DFT results

LDA predicts that Sc6Bi3Te2S [C2/m] (remark: doubtful: it includes the strain energy of another functional's geometry) has an energy of mixing from Sc2BiTe and Sc2BiS in the R-3m structure of 17.66 meV/atom.